Computed values

Calculations on Mg2CdZn2O5 (Cm) with HSE06@PBE yield a computed widest gap near the Fermi level of 1.880 eV and a computed gap between filled and empty levels of 1.880 eV.

With HSE06@PBE, we obtain for the Se_S defect in zinc-blende cadmium sulfide (1-in-16 replacement) a computed widest gap near the Fermi level of 1.963 eV and a computed gap between filled and empty levels of 1.963 eV. Measurements on undoped CdS (cubic, F-43m) find a band gap of 2.5 eV (298 K).